Simulation summary

[HSE06 hybrid DFT] indium gallium zinc oxide (R3m, no. 160), silver-for-zinc substitution (Ag(Zn)): emission width at 300 K (electron capture at charge +1) = 0.64 eV
[r²SCAN+rVV10 with HSE06 band edges] LaBi3Se6 (lanthanum bismuth selenide) (P21/m, no. 11), interstitial hydrogen (H(i)): transition level above valence band (+1/-1) = 1.02 eV, transition level below conduction band (+1/-1) = 0.55 eV